First-principles data

With DFT (r2SCAN), we obtain for Ba₂IrTaO₆ in Fm3̄m, cubic (T/K = 600) a phonon frequency at which cumulative κ_lat reaches 50% of the total of 85 cm^-1 and a phonon frequency at which cumulative κ_lat reaches 90% of the total of 309 cm^-1.
Calculations on Ba₂H₃I in P3̄m1, trigonal (T/K = 300) with DFT (r2SCAN) yield a phonon frequency at which cumulative κ_lat reaches 50% of the total of 51 cm^-1 and a phonon frequency at which cumulative κ_lat reaches 90% of the total of 84 cm^-1.
Calculations on LuScO₃ in P6₃cm, hexagonal (T/K = 300) with DFT (r2SCAN) yield a phonon frequency at which cumulative κ_lat reaches 50% of the total of 54 cm^-1 and a phonon frequency at which cumulative κ_lat reaches 90% of the total of 195 cm^-1.
With r2SCAN+U, we obtain for VO₂ in C2/c, monoclinic (T/K = 300) a phonon frequency at which cumulative κ_lat reaches 50% of the total of 96 cm^-1 and a phonon frequency at which cumulative κ_lat reaches 90% of the total of 242 cm^-1.
Calculations on Cd₃Mn₂Te₅ in I4̄m2, tetragonal (T/K = 300) with r2SCAN+rVV10 yield a phonon frequency at which cumulative κ_lat reaches 50% of the total of 24 cm^-1 and a phonon frequency at which cumulative κ_lat reaches 90% of the total of 58 cm^-1.
Calculations on beta-Sr₂SiO₄ (T/K = 300) with DFT (r2SCAN) yield a phonon frequency at which cumulative κ_lat reaches 50% of the total of 54 cm^-1 and a phonon frequency at which cumulative κ_lat reaches 90% of the total of 243 cm^-1.
With DFT (r2SCAN), we obtain for BiMg₂InO₆ in R3, rhombohedral (T/K = 600) a phonon frequency at which cumulative κ_lat reaches 50% of the total of 63 cm^-1 and a phonon frequency at which cumulative κ_lat reaches 90% of the total of 114 cm^-1.
Calculations on RhSeF in P3m1 (at 300 K) with r2SCAN+rVV10 yield a phonon frequency at which cumulative κ_lat reaches 50% of the total of 78 cm^-1 and a phonon frequency at which cumulative κ_lat reaches 90% of the total of 135 cm^-1.
With r2SCAN+U, we obtain for Zn2Mn2Nb2O9 in P-3c1 (at 300 K) a phonon frequency at which cumulative κ_lat reaches 50% of the total of 61 cm^-1 and a phonon frequency at which cumulative κ_lat reaches 90% of the total of 276 cm^-1.
With DFT (r2SCAN), we obtain for La15GdO24 in C2 (at 600 K) a phonon frequency at which cumulative κ_lat reaches 50% of the total of 46 cm^-1 and a phonon frequency at which cumulative κ_lat reaches 90% of the total of 101 cm^-1.
Calculations on Cr(SO4)F in P-1 (at 600 K) with r2SCAN+U yield a phonon frequency at which cumulative κ_lat reaches 50% of the total of 87 cm^-1 and a phonon frequency at which cumulative κ_lat reaches 90% of the total of 400 cm^-1.
With r2SCAN+rVV10, we obtain for LaEuI4 in C2/c (at 600 K) a phonon frequency at which cumulative κ_lat reaches 50% of the total of 26 cm^-1 and a phonon frequency at which cumulative κ_lat reaches 90% of the total of 80 cm^-1.
Calculations on HgIn2S4 in Fd-3m (at 300 K) with DFT (r2SCAN) yield a phonon frequency at which cumulative κ_lat reaches 50% of the total of 38 cm^-1 and a phonon frequency at which cumulative κ_lat reaches 90% of the total of 141 cm^-1.
With r2SCAN+rVV10, we obtain for MgMnIn4Se8 in R3m (at 600 K) a phonon frequency at which cumulative κ_lat reaches 50% of the total of 24 cm^-1 and a phonon frequency at which cumulative κ_lat reaches 90% of the total of 71 cm^-1.
Calculations on Co(SO₄)₂ in C2/m, monoclinic (T/K = 300) with r2SCAN+U+rVV10 yield a phonon frequency at which cumulative κ_lat reaches 50% of the total of 75 cm^-1 and a phonon frequency at which cumulative κ_lat reaches 90% of the total of 330 cm^-1.
Calculations on CaIn2P2 in P63/mmc (at 300 K) with DFT (r2SCAN) yield a phonon frequency at which cumulative κ_lat reaches 50% of the total of 45 cm^-1 and a phonon frequency at which cumulative κ_lat reaches 90% of the total of 114 cm^-1.
With DFT (r2SCAN), we obtain for Zn4MnOS4 in Cm (at 300 K) a phonon frequency at which cumulative κ_lat reaches 50% of the total of 47 cm^-1 and a phonon frequency at which cumulative κ_lat reaches 90% of the total of 94 cm^-1.
Calculations on Bi₃InSe₆ in R3m, rhombohedral (T/K = 300) with r2SCAN+rVV10 yield a phonon frequency at which cumulative κ_lat reaches 50% of the total of 28 cm^-1 and a phonon frequency at which cumulative κ_lat reaches 90% of the total of 94 cm^-1.
With DFT (r2SCAN), we obtain for B₂CS in I4̄2d, tetragonal (T/K = 300) a phonon frequency at which cumulative κ_lat reaches 50% of the total of 202 cm^-1 and a phonon frequency at which cumulative κ_lat reaches 90% of the total of 405 cm^-1.
Calculations on cubic perovskite BaNbO₃ in Pm3̄m, cubic (T/K = 600) with DFT (r2SCAN) yield a phonon frequency at which cumulative κ_lat reaches 50% of the total of 88 cm^-1 and a phonon frequency at which cumulative κ_lat reaches 90% of the total of 379 cm^-1.
Calculations on Ba₂Ca₂SbAsO in I4mm, tetragonal (T/K = 600) with r2SCAN+rVV10 yield a phonon frequency at which cumulative κ_lat reaches 50% of the total of 37 cm^-1 and a phonon frequency at which cumulative κ_lat reaches 90% of the total of 184 cm^-1.
With r2SCAN+rVV10, we obtain for NbOBr₂ in C2, monoclinic (T/K = 300) a phonon frequency at which cumulative κ_lat reaches 50% of the total of 58 cm^-1 and a phonon frequency at which cumulative κ_lat reaches 90% of the total of 546 cm^-1.
With DFT (r2SCAN), we obtain for Zn₂SiO₅ in Imm2, orthorhombic (T/K = 600) a phonon frequency at which cumulative κ_lat reaches 50% of the total of 48 cm^-1 and a phonon frequency at which cumulative κ_lat reaches 90% of the total of 99 cm^-1.
Calculations on SrCaCoN2 in C2/m (at 300 K) with DFT (r2SCAN) yield a phonon frequency at which cumulative κ_lat reaches 50% of the total of 59 cm^-1 and a phonon frequency at which cumulative κ_lat reaches 90% of the total of 132 cm^-1.